DFT results

DFT-r2SCAN gives MgIrSn (F-43m) an intensity reflection coefficient at 450 nm of 55 %, an intensity reflection coefficient at 550 nm of 59 %, an intensity reflection coefficient at 633 nm of 64 % and an intensity reflection coefficient at 650 nm of 65 %.
DFT-r2SCAN predicts that Y4CuAg3 (P4/mmm) has an intensity reflection coefficient at 450 nm of 36 %, an intensity reflection coefficient at 550 nm of 38 %, an intensity reflection coefficient at 633 nm of 51 % and an intensity reflection coefficient at 650 nm of 54 %.
DFT-r2SCAN gives Sr2LaIn3 (Cmmm) an intensity reflection coefficient at 450 nm of 61 %, an intensity reflection coefficient at 550 nm of 63 %, an intensity reflection coefficient at 633 nm of 64 % and an intensity reflection coefficient at 650 nm of 63 %.
DFT-r2SCAN predicts that Hf2Rh3 (C2/m) has an intensity reflection coefficient at 450 nm of 46 %, an intensity reflection coefficient at 550 nm of 50 %, an intensity reflection coefficient at 633 nm of 53 % and an intensity reflection coefficient at 650 nm of 53 %.
DFT-r2SCAN gives Sc2MnInC (P4/mmm) an intensity reflection coefficient at 450 nm of 44 %, an intensity reflection coefficient at 550 nm of 47 %, an intensity reflection coefficient at 633 nm of 49 % and an intensity reflection coefficient at 650 nm of 49 %.
DFT-r2SCAN gives MgZnGa (Amm2) an intensity reflection coefficient at 450 nm of 73 %, an intensity reflection coefficient at 550 nm of 67 %, an intensity reflection coefficient at 633 nm of 65 % and an intensity reflection coefficient at 650 nm of 68 %.
DFT-r2SCAN predicts that ScTi5Ir6 (Immm) has an intensity reflection coefficient at 450 nm of 55 %, an intensity reflection coefficient at 550 nm of 56 %, an intensity reflection coefficient at 633 nm of 56 % and an intensity reflection coefficient at 650 nm of 56 %.
DFT-r2SCAN gives ScCoSi2 (Pnma) an intensity reflection coefficient at 450 nm of 51 %, an intensity reflection coefficient at 550 nm of 55 %, an intensity reflection coefficient at 633 nm of 54 % and an intensity reflection coefficient at 650 nm of 54 %.